First-principles data

DFT (PBEsol) gives rhombohedral Cs2Rb2BeAs2 (#166) a bulk elastic modulus of 15 GPa.
r2SCAN+D3(BJ)-ATM predicts that KTlO2 (P63/mmc) (on the lattice of KInO2) (remark: without LO-TO splitting) has a maximum zone-center phonon frequency (no LO-TO splitting) of 498 cm^-1.